Calculated properties

Si4O5N2 in the amorphous state, one Ar atom, in the ring of 6 Si, 3 N and 3 O forming one cell's limiting constriction, whose centre lies 2.01 Å from the nearest atom of the undistorted network, shortest contact 2.62 Å for Ar···O by r2SCAN+rVV10 (remark: a learned potential made the glass) -> length of the hop over the barrier 6.0 Å, largest net move of an atom of the glass in the hop over the barrier 0.5 Å, barrier of that single hop from its shallower side (at coarser settings) 0.95 eV, barrier of that single hop from its deeper side (at coarser settings) 1.43 eV
tetragonal (P42/nmc) ZrO2 co-doped with Al on 6.25% and Si on 3.12% of the cation sites, with compensating vacancies on 1.56% of the O sites, relaxed lattice parameters and positions (zero stress), one Zr29Al2SiO63 SQS, no configurational averaging by LDA (remark: not checked against measurements) -> shortest edge of the pseudocubic cell 5.017 Å, middle edge of the pseudocubic cell 5.041 Å, longest edge of the pseudocubic cell 5.075 Å